DFT results

We ran ωB97M-V//r2SCAN+rVV10 on the reaction Ga(CH3)3(g) + NH2* → NH(Ga(CH3)2)* + CH4(g) (exchange with a surface group; the two bonds swap partners) at a surface Al atom on otherwise clean AlN(10-10) (a neighbouring N bears H, 1.23 nm² cell) (remark: not checked against measurements; other bonds change too; the reference surface relaxed to a lower form; the surface rearranged as it relaxed) and found that its activation energy from an intermediate is 1.94 eV, its relative energy of the transition state (zero = separated reactants) is -1.15 eV and its activation energy of the reverse reaction starting from an intermediate is 1.70 eV. We ran HSE06-D3(BJ)//r2SCAN+rVV10 with a ωB97M-V cluster correction on the etch step (*O)SiF3 + PF3(g) → *OPF2 + SiF4(g) (PF3 breaking the last Si-O back bond; once the site has reacted with 1 HF) on (0001)-oriented α-quartz (SiO$_{2}$) with 9.7 × 10¹⁴ geminal surface hydroxyls per cm² (in-plane cell area of 1.44 nm²) (remark: r2SCAN+rVV10 missed its lab check on barriers) and found that its activation energy E$_{a}$ with respect to the adsorbed reactant state is 2.46 eV, its transition state energy E$_{TS}$ referenced to the free reactants is 2.28 eV, its backward activation energy E$_{a}$,b (adsorbed products as reference) is 2.13 eV and its overall activation energy (maximum energy rise from any state to any later state, desorption included) is 2.46 eV. When the ligand transfer F* + SiCl2(CH3)2 → Cl* + SiFCl(CH3)2, which hands Cl to the added Zn atom (originally bonded to 5 F) on ZnF$_{2}$(110) with an extra ZnF$_{2}$ formula unit (cell area 1.65 nm²) is calculated with HSE06-D3(BJ)//r2SCAN+rVV10 (remark: r2SCAN+rVV10 missed its lab check on barriers), the energy barrier from the adsorbed state is 0.24 eV, the apparent activation barrier relative to the separated reactants is -0.79 eV and the transition-state energy relative to the adsorbed products is 1.04 eV. When the reaction Zr-O + H2S → Zr-SH + H-O of one molecule with one Zr-O bond in a-ZrO$_{2}$ (at the bond with the most stable TS found) is calculated with rev-vdW-DF2 on r2SCAN+rVV10 geometries (remark: barely checked against measurements; a learned potential made the glass; probably about 0.2 eV too low, to judge by coupled cluster on molecules; the search is unsure in glasses with a metal; the molecule may have easier ways to react; the attacked bond doesn't fully break; includes the molecule's move from another atom, where it may react more easily), the barrier height from the molecule's lowest-energy configuration adjacent to the bond is 0.16 eV. When the reaction Si-H* + Al(acac)3 → Si-Al(acac)2* + Hacac (ligand exchange on a hydrogen-ended surface) on Si(100)-(2×1), with one H on each dimer atom (1.18 nm² cell) is calculated with RPBE//r2SCAN+rVV10 (remark: not checked against measurements; crowded by its periodic images), the reaction barrier with respect to the adsorbed initial state is 2.66 eV, the transition state energy E$_{TS}$ referenced to the non-interacting reactants is 3.30 eV and the reverse energy barrier from the product state before desorption is 0.12 eV. When the reaction Ti-O + H2S → Ti-SH + H-O of one molecule with one Ti-O bond in a-TiO$_{2}$ (at the bond with the most stable TS found) is calculated with r2SCAN+rVV10 (remark: barely checked against measurements; a learned potential made the glass; probably about 0.2 eV too low, to judge by coupled cluster on molecules; the search is unsure in glasses with a metal; the molecule may have easier ways to react; the attacked bond doesn't fully break; includes the molecule's move from another atom, where it may react more easily), the barrier height from the molecule's lowest-energy configuration adjacent to the bond is 0.41 eV. We ran RPBE//r2SCAN+rVV10 on the etch step (*C)2(*CH)CH + HF(g) + HF(g) → (*C)2(*CH)CF + HF(g) + H2(g) (HF replacing H, with a second HF as the proton's relay) on mono-H-terminated diamond(100)-(2×1) with one H per dimer atom (in-plane cell area of 1.01 nm²) (remark: r2SCAN+rVV10 missed its lab check on barriers; the saddle may be that of another motion) and found that its activation energy E$_{a}$ with respect to the adsorbed reactant state is 3.14 eV, its transition state energy E$_{TS}$ referenced to the free reactants is 3.01 eV and its backward activation energy E$_{a}$,b (adsorbed products as reference) is 2.31 eV. We ran HSE06-D3(BJ)//r2SCAN+rVV10 on the ligand transfer F* + AlCl2(CH3) → Cl* + AlFCl(CH3), which hands Cl to a top Zr atom (originally bonded to 6 F) on β-ZrF$_{4}$ ($\bar{1}$11) surface (cell area 1.80 nm²) (remark: r2SCAN+rVV10 missed its lab check on barriers; a higher saddle may lie on the way) and found that its energy barrier from the adsorbed state is 0.62 eV, its apparent activation barrier relative to the separated reactants is -1.00 eV, its transition-state energy relative to the adsorbed products is 0.33 eV and its overall energy barrier, desorption included (largest energy rise from any state to any later state) is 1.64 eV. We ran rev-vdW-DF2//r2SCAN+rVV10 on the reaction PHC(CH3)3* → PH* + H* + CH2C(CH3)2(g) (β-hydride elimination; the group's β H atom goes to a surface As atom that is bonded to its site) at two bonded surface atoms (Al-PHC(CH3)3 and As-H) on otherwise clean (110)-oriented AlAs surface (surface supercell of 1.36 nm²) (remark: not checked against measurements; a lower path may exist) and found that its ΔE‡ is 2.95 eV and its energy barrier of the reverse surface reaction, from adsorbed products is 0.52 eV. When the reaction CH2* → CH* + H* (decomposition of an adsorbed fragment; the group's H moves to a surface Ge atom that is two bonds from its site) bridging the two atoms of one dimer (Ge and Ge) on clean Ge(001)-(2×1) apart from the reaction site (surface supercell of 2.56 nm²) is calculated with r2SCAN+rVV10 (remark: this method missed its lab check on barriers; other bonds change too; the surface rearranged as it relaxed), the E$_{act}$, measured from the start of the reaction coordinate is 2.53 eV and the reverse barrier is 1.02 eV. When the etch step (*N)2(*NH)SiBr + HF(g) → (*N)2SiBrF···*NH2 (HF adding across the Si-N back bond (to *NH)) on β-Si$_{3}$N$_{4}$(0001) (NH$_{2}$: 6.0 nm⁻², NH: 6.0 nm⁻²) (in-plane cell area of 1.50 nm²) is calculated with HSE06-D3(BJ)//r2SCAN+rVV10 (remark: r2SCAN+rVV10 missed its lab check on barriers; a higher saddle may lie on the way), the activation energy E$_{a}$ with respect to the adsorbed reactant state is 1.70 eV. We ran HSE06-D3(BJ)//r2SCAN+rVV10 on the reaction AsH3(g) + CH3* → AsH2* + CH4(g) (exchange with a surface group; the molecule's H atom bonds to the surface group's C atom, and the rest of the molecule stays on the surface) at a surface Ga atom on otherwise clean (110)-oriented GaSb surface (H bonded to a neighbouring Sb, A = 1.58 nm² per cell) (remark: not checked against measurements) and found that its energy barrier measured from the adsorbed state is 1.12 eV, its relative energy of the transition state (zero = separated reactants) is 0.22 eV and its energy barrier of the reverse surface reaction, from adsorbed products is 1.55 eV. We ran RPBE//r2SCAN+rVV10 on the etch step *OH + *OH → *O + H2O(g) (H2O forming from OH and a neighbouring OH; once the site has reacted with 2 HF) on clean α-Al$_{2}$O$_{3}$(1$\bar{1}$02) surface (in-plane cell area of 1.22 nm²) (remark: not checked against measurements; the initial surface may have a lower form) and found that its E$_{act}$ is 1.34 eV. When the etch step Cl2(g) → Cl (held as an anion, near the surface but with no covalent bond to it) + Cl (on the site's own Ge and its neighbour Si), with the surface's Ge-Si (the named bond) parted (the first reaction of Cl2 near the Ge-Si dimer bond of (*Si)2(*SiCl)GeCl) on Si0.5Ge0.5(100)-(2×1), with one Cl on each dimer atom (near the site: one Si atom starts bonded to Cl at 2.04, Ge at 2.38, Ge at 2.39, Ge at 2.46 Å, 1.22 nm² cell) is calculated with r2SCAN+rVV10 (remark: this method missed its lab check on barriers; another bond may react more easily; one random arrangement of the alloy), the energy barrier from the adsorbed state is 0.54 eV, the apparent activation barrier relative to the separated reactants is 0.33 eV, the reverse barrier is 0.62 eV and the E$_{a}$,overall (largest rise from any state to a later one) is 0.54 eV. We ran HSE06-D3(BJ)//r2SCAN+rVV10 on the ligand transfer F* + CH3OH → OCH3* + HF, which hands OCH3 to a top Li atom (originally bonded to 5 F) on (100) surface of LiF (cell area 1.18 nm²) (remark: r2SCAN+rVV10 missed its lab check on barriers; a higher saddle may lie on the way; a lower path may exist; the saddle may be that of another motion) and found that its energy barrier from the adsorbed state is 1.78 eV, its apparent activation barrier relative to the separated reactants is 1.32 eV and its transition-state energy relative to the adsorbed products is 0.86 eV. When the reaction Sn-O + H2 → Sn-H + H-O of one molecule with one Sn-O bond in a-SnO$_{2}$ (at the bond with the most stable TS found) is calculated with PBE0-D3(BJ) on r2SCAN+rVV10 geometries (remark: barely checked against measurements; a learned potential made the glass; probably about 0.2 eV too low, to judge by coupled cluster on molecules; the search is unsure in glasses with a metal; reducing the cations instead may be far more favourable; the attacked bond doesn't fully break; the H passes by way of another atom), the barrier height from the molecule's lowest-energy configuration adjacent to the bond is 0.17 eV. When the ligand transfer F* + GaCl3 → Cl* + GaFCl2, which hands Cl to a top La atom (originally bonded to 9 F) on (0001) surface of LaF$_{3}$ (cell area 1.33 nm²) is calculated with HSE06-D3(BJ)//r2SCAN+rVV10 (remark: r2SCAN+rVV10 missed its lab check on barriers; a higher saddle may lie on the way; a lower path may exist), the energy barrier from the adsorbed state is 1.12 eV, the apparent activation barrier relative to the separated reactants is -0.70 eV and the transition-state energy relative to the adsorbed products is 0.25 eV. When the reaction BH3(g) + H* → BH2* + H2(g) (exchange with a surface group; the two bonds swap partners) at a surface Sn atom next to Ge on H-terminated Ge(001)-(2×1) (surface supercell of 2.56 nm²) is calculated with HSE06-D3(BJ)//r2SCAN+rVV10 (remark: not checked against measurements; no saddle was found), the energy barrier measured from the adsorbed state is 1.06 eV. We ran rev-vdW-DF2//r2SCAN+rVV10 on the etch step (*NH)(*O)Si(OH)2 + H2O(g) → (*O)Si(OH)3 + *NH2 (H2O breaking the Si-N back bond, with a neighbouring group of the surface as the proton's relay; once the site has reacted with 1 H2O) on amorphous Si2N2O with 1.7 NH2, 3.4 OH and 3.4 NH per nm² (at the Si that starts bonded to O at 1.62, O at 1.63, O at 1.66 and N at 1.71 Å, whose 1.71 Å bond breaks, 1.18 nm² cell) (remark: r2SCAN+rVV10 missed its lab check on barriers; its edge-sharing tetrahedra may be unusually reactive; one patch of a glass that a learned potential made; one site of one small amorphous model; the surface is metastable, as it has a lower form) and found that its activation energy E$_{a}$ with respect to the adsorbed reactant state is 2.18 eV, its transition state energy E$_{TS}$ referenced to the free reactants is 1.45 eV and its reverse barrier is 0.58 eV. When the reaction PH3(g) → PH2* + H* (dissociative adsorption; PH2 goes to the Ga atom and H to the As atom) at two bonded surface atoms (bare Ga and bare As) on bare GaAs(110) with an in-plane strain of −1.5% (surface supercell of 1.31 nm²) is calculated with rev-vdW-DF2//r2SCAN+rVV10 (remark: r2SCAN+rVV10 missed its lab check on barriers), the energy barrier measured from the adsorbed state is 1.39 eV, the relative energy of the transition state (zero = separated reactants) is 0.74 eV and the reverse barrier is 1.10 eV. We ran r2SCAN+rVV10 on the reaction SiMe3(NHSiMe3) → SiMe3* + NHSiMe3* (dissociative adsorption) on TiN(100) surface without adsorbates (surface supercell of 1.16 nm²) (remark: this method missed its lab check on barriers; crowded by its periodic images; its electronic state is in doubt) and found that its energy barrier measured from the adsorbed state is 0.38 eV, its relative energy of the transition state (zero = separated reactants) is -0.62 eV, its reverse barrier is 0.00 eV and its E$_{a}$,overall (largest energy increase from any state to a later one) is 0.38 eV. We ran RPBE//r2SCAN+rVV10 on the ligand transfer F* + Si(CH3)3(NMe2) → NMe2* + SiF(CH3)3, which hands NMe2 to a top In atom (originally bonded to 6 F) on InF3(01-12) (1.17 nm² cell) (remark: r2SCAN+rVV10 missed its lab check on barriers; a lower path may exist) and found that its energy barrier from the adsorbed state is 0.87 eV, its apparent activation barrier relative to the separated reactants is 1.35 eV and its transition-state energy relative to the adsorbed products is 1.06 eV. When the reaction C2H5* + H* → C2H6(g) (recombinative desorption) at two neighbouring top atoms (N-C2H5 and N-H) on GaN(000$\bar{1}$) with co-adsorbed H on surrounding sites (75% H coverage of the top-layer atoms, lateral cell area 1.05 nm²) is calculated with rev-vdW-DF2//r2SCAN+rVV10 (remark: r2SCAN+rVV10 missed its lab check on barriers; a spin crossing wasn't calculated; its electronic state is in doubt), the ΔE‡ is 3.86 eV and the energy barrier of the reverse surface reaction, from adsorbed products is 0.19 eV. We ran r2SCAN+rVV10 on the ligand transfer F* + PCl3 → Cl* + PFCl2, which hands Cl to a top Zn atom (originally bonded to 4 F and 1 O) on fluorinated wz-ZnO(10$\bar{1}$0), 11.9 F nm⁻² (cell area 1.34 nm²) (remark: this method missed its lab check on barriers; a higher saddle may lie on the way; the barrier may be largely the molecule's release from another site; the surface is metastable, as it has a lower form) and found that its energy barrier from the adsorbed state is 0.52 eV, its apparent activation barrier relative to the separated reactants is -0.16 eV and its transition-state energy relative to the adsorbed products is 0.68 eV.